Calculations on cubic zinc-blende GaN with 4.17% of the cations substituted by Li and 4.17% by Nb (stress-free, one quasi-random Ga44Li2Nb2N48 cell) with HSE06 on r²SCAN+rVV10 geometries (remark: not checked against measurements) yield a total energy difference with respect to the wurtzite phase of 51.6 meV per formula unit. Calculations on cubic zinc-blende GaN with 4.17% of the cations substituted by Be and 4.17% by Hf (stress-free, one quasi-random Ga44Be2Hf2N48 cell) with DFT-LDA (remark: not checked against measurements) yield a total energy difference with respect to the wurtzite phase of 21.6 meV per formula unit. With DFT-LDA, we obtain for Be/Si co-doped rocksalt GaN with 25% Be and 25% Si on the cation sites (stress-free, one quasi-random Ga24Be12Si12N48 cell) (remark: the same calculation in r2SCAN+rVV10 missed its lab check) a total energy difference with respect to the wurtzite phase of 792.2 meV per formula unit. Calculations on Li/Si co-doped rocksalt AlN with 8.33% Li and 16.7% Si on the cation sites (stress-free, one quasi-random Al36Si8Li4N48 cell) with r²SCAN+rVV10 (remark: this method missed its lab check) yield a total energy difference with respect to the wurtzite phase of 348.9 meV per formula unit. With DFT-LDA, we obtain for layered hexagonal (held flat) AlN with Be on 12.5% of the cation sites and Hf on 12.5% of the cation sites (stress-free, one quasi-random Al36Be6Hf6N48 cell) (remark: not checked against measurements) a total energy difference with respect to the wurtzite phase of 134.2 meV per formula unit. Calculations on GaN in the flat-layer P6_3/mmc-type hexagonal structure (planarity imposed), with Li on 12.5% and Ti on 25% of cation sites (stress-free, one quasi-random Ga30Ti12Li6N48 cell) with r2SCAN meta-GGA (remark: not checked against measurements) yield a total energy difference with respect to the wurtzite phase of 181.6 meV per formula unit. With HSE06 on r²SCAN+rVV10 geometries, we obtain for zinc blende ZnO with Ca on 16.7% of the cation sites (stress-free, one quasi-random Zn40Ca8O48 cell) (remark: not checked against measurements) a total energy difference with respect to the wurtzite phase of 37.4 meV per formula unit. Calculations on zinc blende GaN with Li on 4.17% of the cation sites and Hf on 8.33% of the cation sites (stress-free, one quasi-random Ga42Hf4Li2N48 cell) with DFT-LDA (remark: not checked against measurements) yield a total energy difference with respect to the wurtzite phase of 45.5 meV per formula unit. Calculations on cubic zinc-blende AlN with 4.17% of the cations substituted by Be and 4.17% by Zr (stress-free, one quasi-random Al44Be2Zr2N48 cell) with HSE06 on r²SCAN+rVV10 geometries (remark: not checked against measurements) yield a total energy difference with respect to the wurtzite phase of 67.3 meV per formula unit. With r2SCAN meta-GGA, we obtain for layered hexagonal (held flat) Zn₀.₆₇Mg₀.₃₃O with Se on 8.33% of the anion sites (stress-free, one quasi-random Zn32Mg16O44Se4 cell) (remark: not checked against measurements) a total energy difference with respect to the wurtzite phase of 114.6 meV per formula unit. Calculations on Zn/Sn co-doped rocksalt AlN with 4.17% Zn and 4.17% Sn on the cation sites (stress-free, one quasi-random Al44Zn2Sn2N48 cell) with HSE06 on r²SCAN+rVV10 geometries (remark: the same calculation in r2SCAN+rVV10 missed its lab check) yield a total energy difference with respect to the wurtzite phase of 356.2 meV per formula unit. With r²SCAN+rVV10, we obtain for In/Gd co-doped rocksalt AlN with 4.17% In and 4.17% Gd on the cation sites (stress-free, one quasi-random Al44In2Gd2N48 cell) (remark: this method missed its lab check) a total energy difference with respect to the wurtzite phase of 389.6 meV per formula unit. With DFT (PBEsol), we obtain for GaN in the flat-layer P6_3/mmc-type hexagonal structure (planarity imposed), with Mg on 4.17% and Ta on 2.08% of cation sites (stress-free, one quasi-random Ga45Mg2TaN48 cell) (remark: not checked against measurements) a total energy difference with respect to the wurtzite phase of 411.5 meV per formula unit. With HSE06 on r²SCAN+rVV10 geometries, we obtain for ZnO in the flat-layer P6_3/mmc-type hexagonal structure (planarity imposed), with Na on 4.17% and Ga on 4.17% of cation sites (stress-free, one quasi-random Zn44Na2Ga2O48 cell) (remark: not checked against measurements) a total energy difference with respect to the wurtzite phase of 120.5 meV per formula unit. Calculations on Be/Zr co-doped rocksalt AlN with 16.7% Be and 16.7% Zr on the cation sites (stress-free, one quasi-random Al32Be8Zr8N48 cell) with HSE06 on r²SCAN+rVV10 geometries (remark: the same calculation in r2SCAN+rVV10 missed its lab check) yield a total energy difference with respect to the wurtzite phase of 233.2 meV per formula unit. With r2SCAN meta-GGA, we obtain for h-BN-like AlN with 25% Dy substitution on the cation sublattice, layers constrained to be planar (stress-free, one quasi-random Al36Dy12N48 cell) (remark: not checked against measurements) a total energy difference with respect to the wurtzite phase of 258.5 meV per formula unit. Calculations on Y-alloyed layered hexagonal AlN (buckling fixed at zero) with an overall Y cation fraction of 25% and layer-by-layer dopant filling of contiguous basal planes (stress-free, Al36Y12N48 cell) with DFT (PBEsol) (remark: not checked against measurements) yield a total energy difference with respect to the wurtzite phase of 260.5 meV per formula unit. With DFT (PBEsol), we obtain for AlN in the flat-layer P6_3/mmc-type hexagonal structure (planarity imposed), with Mg on 12.5% and W on 4.17% of cation sites (stress-free, one quasi-random Al40Mg6W2N48 cell) (remark: not checked against measurements) a total energy difference with respect to the wurtzite phase of 100.1 meV per formula unit. Calculations on rock salt Al0.75Sc0.25N with Zn on 4.17% of the cation sites and Hf on 4.17% of the cation sites (stress-free, one quasi-random Al32Sc12Hf2Zn2N48 cell) with r2SCAN meta-GGA (remark: the same calculation in r2SCAN+rVV10 missed its lab check) yield a total energy difference with respect to the wurtzite phase of 193.3 meV per formula unit. With r2SCAN meta-GGA, we obtain for Zn/Sn co-doped rocksalt AlN with 12.5% Zn and 12.5% Sn on the cation sites (stress-free, one quasi-random Al36Zn6Sn6N48 cell) (remark: the same calculation in r2SCAN+rVV10 missed its lab check) a total energy difference with respect to the wurtzite phase of 442.6 meV per formula unit. Calculations on rock salt AlN with Sr on 12.5% of the cation sites and Hf on 12.5% of the cation sites (stress-free, one quasi-random Al36Sr6Hf6N48 cell) with DFT (PBEsol) (remark: the same calculation in r2SCAN+rVV10 missed its lab check) yield a total energy difference with respect to the wurtzite phase of 261.1 meV per formula unit. With DFT (PBEsol), we obtain for GaN in the flat-layer P6_3/mmc-type hexagonal structure (planarity imposed), with Sr on 16.7% and Sn on 16.7% of cation sites (stress-free, one quasi-random Ga32Sr8Sn8N48 cell) (remark: not checked against measurements) a total energy difference with respect to the wurtzite phase of 337.2 meV per formula unit. With r2SCAN meta-GGA, we obtain for zinc blende GaN with Mg on 37.5% of the cation sites and W on 12.5% of the cation sites (stress-free, one quasi-random Ga24Mg18W6N48 cell) (remark: not checked against measurements) a total energy difference with respect to the wurtzite phase of -29.8 meV per formula unit. With HSE06 on r²SCAN+rVV10 geometries, we obtain for cubic zinc-blende AlN with 4.17% of the cations substituted by B and 4.17% by La (stress-free, one quasi-random Al44B2La2N48 cell) (remark: not checked against measurements) a total energy difference with respect to the wurtzite phase of 56.4 meV per formula unit.